Calculated properties

According to r2SCAN, an O atom (bonded to 2 In, 1 Ga and 1 Zn; 3.56 Å from the defect) at interstitial H (charge -1; as a hydroxyl; nearest metals Zn at 2.4 Å, In at 2.7 Å, In at 2.8 Å, Zn at 2.9 Å and In at 2.9 Å) in amorphous InGaZnO4 with a low mass density of 4.75 g cm⁻³ (remark: not checked against measurements; a learned potential made the glass; metals trap two of the electrons, and in HSE06 such forms are almost never as stable as charge +1; includes a lasting rearrangement of the glass; without the cell's charged background, about 0.2 eV higher per unit of positive charge; with the core hole its sign may differ) has an O 1s XPS binding energy shift (initial-state approximation) referenced to the mean of all O sites in the defect-free film of 0.80 eV and an initial-state O 1s core-level binding energy shift relative to the same atom in the defect-free structure of 0.08 eV.